First-principles data

| compound | system | theory | remark | result |
|---|---|---|---|---|
| Si-C bond rupture in the SiF₃-CH₂OH model cluster by F⁻(aq), representing a pristine or plasma-processed low-k film | associative pathway, 3 additional explicit waters, etchant concentration 1 mol/L | ωB97M-V/SMD//B3LYP-D4 | this method missed its lab check | E_elec(RC) rel. to isolated reactants -39.7 kJ mol⁻¹; ΔE_elec of the first intermediate (adduct) vs. separated reactants -106.7 kJ mol⁻¹; electronic energy change from the separated reactants to the second transition state, in which a new Si–O bond is formed -83.3 kJ mol⁻¹; relative electronic energy of the second intermediate (adduct, separated reactants set to zero) -95.2 kJ mol⁻¹; relative electronic energy of TS3 (Si–C scission with H transfer, separated reactants = 0) 19.9 kJ mol⁻¹; electronic energy of the exit-channel complex relative to the separated-reactant asymptote -211.2 kJ mol⁻¹ |
| aqueous oxidation of the Si-H bond of SiF3-H by peracetic acid with HF | 1 mol dm⁻³ preassociated etchant, 3 further water molecules treated explicitly, oxidation in more than one elementary step | ωB97M-V/SMD//B3LYP-D4 | this method missed its lab check | E_elec(RC) rel. to isolated reactants -27.8 kJ mol⁻¹; electronic energy of the first saddle point (Si–O bond making with 3 H transfers) relative to the separated-reactant asymptote -11.0 kJ mol⁻¹; ΔE_elec of the first intermediate (adduct) vs. separated reactants -28.4 kJ mol⁻¹; SCF energy of TS2 relative to the separated reactants, Si-F bond making with H transfer -11.2 kJ mol⁻¹; relative electronic energy of the second intermediate (adduct, separated reactants set to zero) -28.2 kJ mol⁻¹; electronic energy of the third transition state relative to the separated reactants (H-O forms, Si-H breaks and O-O breaks) 9.6 kJ/mol |
| aqueous acid attack by H₃O⁺ on cluster-modeled SiO₂ (Si(OSiH₃)F₂-OSiH₃) with hydrolytic Si-O bond rupture | no further explicit waters, etchant at 1 mol/L, associative path | ωB97M-V/SMD//B3LYP-D4 | this method missed its lab check; a structure keeps a stray imaginary mode; with so few waters the separated reactants lie too high, so the etchant seems too reactive | E_elec(RC) rel. to isolated reactants -12.7 kJ mol⁻¹ |
| the aqueous cleavage of the Ge-Ge bond of GeH3-GeH3 (a cluster model of germanium) by F⁻ with NH4⁺ | 3 further explicit waters, etchant at 1 mol/L, its parts already together, direct path with no adduct | ωB97M-V/SMD//B3LYP-D4 | this method missed its lab check | E_elec(RC) rel. to isolated reactants -24.4 kJ mol⁻¹; electronic energy of the first intermediate relative to the separated reactants (with the bond broken and a new group on the center) 82.0 kJ/mol; E_elec rel. to isolated reactants (2nd intermediate, bond broken, new group on centre) 82.8 kJ mol⁻¹; electronic energy of the hydrogen-transfer transition state (TS3) referenced to the infinitely separated reactants 111.1 kJ mol⁻¹; electronic energy of the exit-channel complex relative to the separated-reactant asymptote 11.5 kJ mol⁻¹ |